Computed values

| Formula | Space group | Case | Functional | Remark | Result |
|---|---|---|---|---|---|
| CuInGeS4 | I-4 | - | DFT (r2SCAN) | - | average volume per atom 22.4 Å³/atom |
| SnSi3 | P-4m2 | at 2 GPa | DFT-PBEsol | - | average volume per atom 22.6 Å³/atom |
| Ga4Te5Se | Cm | - | PET-OMAD-S+D3(BJ) (machine-learned potential) | - | average volume per atom 27.4 Å³/atom |
| IrRu | Pmmn | - | DFT (r2SCAN) | - | ρ(300 K) 7.5 μΩ·cm |
| W2GaC | P63/mmc | at 4.5 GPa | HSE12 | - | lowest optical phonon frequency at Γ (imaginary shown as negative) 62.34 cm-1 |
| TaV₃Si₂C₂ | P3m1 | - | DFT (r2SCAN) | - | N(E) within ~0.2 eV of E_F 0.412 states/eV per atom |
| PtRh₂Cd | Cmmm | - | DFT-PBEsol | - | bulk elastic modulus 225 GPa |
| cubic perovskite barium ruthenium trioxide | Pm3̄m | - | DFT (r2SCAN) | doubtful | N(E) within ~0.2 eV of E_F 0.253 states/eV per atom; maximum site-projected spin moment 1.308 μB |
| ScIn₂AlN₄ | Amm2 | - | MGGAC | - | electron effective mass 0.22 m₀ |
| half-Heusler ScRhTe | - | - | DFT (r2SCAN) | - | average volume per atom 20.6 Å³/atom |
| MgZn₃Se₃Te | R3m | - | mBEEF | - | hole conductivity effective mass (directional harmonic mean) 0.322 m₀ |
| RuAu₃ | Pm3̄m | - | DFT-PBEsol | - | E_form 0.44 eV/atom |